{"compound": "diamond cubic Si", "space_group": "Fd-3m", "system": "Ni on Si's site, charge +1, spin 1/2, about C3v symmetry, nucleus: Si with 1 Ni at 2.28 Å and 3 Si at 2.36 Å, 2.28 Å from the atom with the most spin", "method": "hybrid DFT (HSE06)", "remark": "sensitive to the k-mesh; the isotropic part lacks core polarization", "smallest-magnitude principal value of the ²⁹Si hyperfine tensor [MHz]": -86.7, "²⁹Si principal hyperfine coupling constant (intermediate in magnitude) [MHz]": -86.7, "²⁹Si HF tensor principal value Aii (largest in magnitude) [MHz]": -178}